Computed values

HgI2, sheet
functional: DFT (LDA)
CBM depth below vacuum: 4.58 eV

orthorhombic ordered Cd$_{0.8}$Zn$_{0.2}$S$_{0.8}$Se$_{0.2}$ (space group Imm2), (010) facet, 8.1 Å slab
functional: HSE03+SOC
CBM depth below vacuum: 3.96 eV

cubic BaSrMgIn (space group F-43m), Ag$_{\mathrm{Mg}}$, on 1 of 8 sublattice sites
functional: r²SCAN+SOC
DOS near E$_F$ (about ±0.4 eV): 0.747 states/eV per atom

YSc2AlN4 (space group C2/m), neutral Sc vacancy, 32-atom cell
functional: LAK
remark: doubtful: the moment doesn't fit the electron count, so bands are partly filled on this k-mesh
total magnetic moment per cell: 2.081 Bohr magnetons
maximum spin magnetic moment on a single atom: 0.487 Bohr magnetons

hexagonal WMn$_2$ (space group P6$_3$/mmc), Mg$_{\mathrm{Mn}}$ (site 1 of 2), on 1 of 24 sublattice sites
functional: r²SCAN+SOC
DOS near E$_F$ (about ±0.4 eV): 1.190 states/eV per atom

rhombohedral ordered CdGeAs$_{1.75}$P$_{0.25}$ (space group R3m)
functional: DFT-PBEsol
density ρ: 5.333 g/cm3
average distance from each atom to its closest neighbor: 2.443 Å
a-axis lattice constant: 8.316 Å
unit-cell edge length c: 20.21 Å
P–neighbour distance averaged over the 4 closest atoms: 2.416 Å
As–neighbour distance averaged over the 4 closest atoms: 2.560 Å

monoclinic TiSnSSe$_3$ (space group Cm), two-dimensional crystal, layer number N = 1
functional: MACE-MPA-0 (machine-learned potential)
remark: doubtful: it includes the strain energy of another functional's geometry
ΔH$_f$: -0.71 eV per atom

L21 MgNi$_2$Sb, (110) facet, 8.6 Å slab
functional: hybrid DFT (HSE06)
theoretical VBM–CBM gap: 0.00 eV

hexagonal VS (space group P-6m2)
functional: r²SCAN-L
DOS near E$_F$ (about ±0.4 eV): 0.738 states/eV per atom

PdGeSe3 (space group C2/m), Cl substituting for Se (site 1 of 3), 1 in 18
functional: r²SCAN+rVV10
substitution energy: 0.35 eV

orthorhombic MoPt$_2$SiGe$_2$ (space group Pmc2$_1$), (010) facet, 9.3 Å slab
functional: DFT-PBEsol
work function φ: 4.35 eV

WC-type NbN, Mo$_{\mathrm{Nb}}$, on 1 of 18 sublattice sites
functional: vdW-DF2
substitution energy: 1.36 eV

monoclinic Ti$_4$CrCN$_4$ (space group C2/m), neutral V$_{\mathrm{Ti}}$ (next to 2 C and 4 N), 30-atom host supercell, chemical potentials taken from the elemental phases
functional: r²SCAN+rVV10
remark: not the ground state; doubtful: it includes the strain energy of another functional's geometry
ΔE$_f$: 4.63 eV

trigonal ordered Ta$_{1.5}$Nb$_{0.5}$CN (space group P3m1)
functional: r²SCAN+rVV10
DOS near E$_F$ (about ±0.4 eV): 0.538 states/eV per atom

tetragonal LaRhGa$_3$ (space group I4mm)
functional: DFT-PBEsol
mean atomic volume: 19.3 Å³ per atom

monoclinic In$_3$P$_2$Sb (space group Cm), Sn$_{\mathrm{In}}$ (site 1 of 6), on 1 of 18 sublattice sites
functional: DFT (r2SCAN)
remark: doubtful
substitution energy: 1.04 eV

cubic CsMnCl$_3$ (space group Pm-3m), neutral V$_{\mathrm{Cl}}$, 40-atom host supercell, chemical potentials taken from the elemental phases
functional: DFT-PBEsol
ΔE$_f$: 3.78 eV

rhombohedral CaTlSCl (space group R3m), two-dimensional crystal, layer number N = 1
functional: optB88-vdW
energy of cleavage: 0.44 J/m2

TiTaC2 (space group P2/m), W substituting for Ti (site 2 of 2), 1 in 6
functional: DFT-PBEsol
DOS near E$_F$ (about ±0.4 eV): 0.319 states/eV per atom

BiGaO3 (space group P21/c), Zn substituting for Ga, 1 in 8
functional: DFT-PBEsol
total magnetic moment per cell: 1 Bohr magnetons
maximum spin magnetic moment on a single atom: 0.143 Bohr magnetons

rhombohedral Pb$_2$O$_3$ (space group R-3), (11-20) facet, 8.6 Å slab
functional: hybrid DFT (HSE06)
CBM depth below vacuum: 4.54 eV

tetragonal Ta$_2$Co (space group I4/mcm), Mo$_{\mathrm{Co}}$, on 1 of 8 sublattice sites
functional: DFT-PBEsol
DOS near E$_F$ (about ±0.4 eV): 0.991 states/eV per atom

orthorhombic ordered Cd$_{0.25}$Mg$_{0.5}$Hg$_{0.25}$S$_{0.75}$Se$_{0.25}$ (space group Amm2)
functional: DFT-PBEsol
m$_e$*: 0.16 m_e

rhombohedral ordered Hf$_{0.25}$Zr$_{0.75}$Se$_2$ (space group R-3m)
functional: rev-vdW-DF2
incompressibility: 32 GPa